DFT results

formula; space group; system; theory; SC transition temperature (r2SCAN, hole-doped, 0.05 h⁺/atom) [K]; anisotropic Tc at a doping of 0.05 holes per atom (r2SCAN) [K]; r2SCAN electron-phonon coupling constant λ at a doping of 0.05 holes per atom; logarithmic average phonon frequency ω_log at 0.05 holes per atom in r2SCAN [meV]
AlCdLiTe3; Cm; carriers: holes, per-atom: 0.05; r2SCAN; 0.0; 0.0; 0.33; 5.5